Calculated properties

At the HSE06@PBE level, KLi3H8N4 in I-4 shows a computed band gap of 3.67 eV.